DFT results

vdW-DF3-opt2 run on MgBi2 (C2/m), (100) surface, 10.2 Å film finished: workfunction = 4.4 eV